{"compound": "Ti2N (dititanium nitride)", "space_group": "P4_2/mnm, tetragonal", "system": "dissolved V, rich limits set by the pure elements or spontaneous vacancies, ignoring other compounds", "method": "optB86b-vdW on r2SCAN geometries", "remark": "the same calculation in r2SCAN missed its lab check", "equilibrium E_a for Ti-vacancy-assisted diffusion from the ground-state site, Ti-rich [eV]": 6.58, "equilibrium activation energy Q for diffusion via Ti vacancies in the N-rich limit, measured from its lowest-energy site [eV]": 4.40}
{"compound": "TiB2 (titanium diboride)", "space_group": "P6/mmm, hexagonal", "system": "dissolved Zr, rich limits set by the pure elements or spontaneous vacancies, ignoring other compounds", "method": "RPBE on r2SCAN geometries", "remark": "the same calculation in r2SCAN missed its lab check; may not be converged with the cell's size; this route is in doubt", "equilibrium E_a for Ti-vacancy-assisted diffusion from the ground-state site, Ti-rich [eV]": 11.04, "equilibrium activation energy Q for diffusion via Ti vacancies in the B-rich limit, measured from its lowest-energy site [eV]": 7.93}